With r²SCAN, we obtain for Ga7N3SbAs3 (space group R3) a computed energy gap of 0.59 eV.
Calculations on a neutral native As interstitial in trigonal In5GaP4As2 (space group #156) (36-atom cell, chemical potentials of the pure elements) with GGA-PBEsol yield a formation energy of 2.00 eV.
Calculations on a (110)-cut slab of TiAuZn2 (~9 Å thick, outermost Zn replaced by Ag) with GGA-PBEsol yield a workfunction of 4.57 eV.
Calculations on the (100) surface of Ta10W (space group C2/m) (11.7 Å film) with r²SCAN yield an average nearest-neighbor distance of 2.721 Å, a slab thickness d between the centres of the outermost atoms of 10.84 Å and a minimum interatomic distance of 2.607 Å.